Calculated properties

Co6VMn2Ge3 [Immm] by r²SCAN => V–neighbour distance averaged over the 8 closest atoms 2.440 angstrom
Mo4W4VNb3Ta4 [Amm2] by r²SCAN => V–neighbour distance averaged over the 8 closest atoms 2.749 angstrom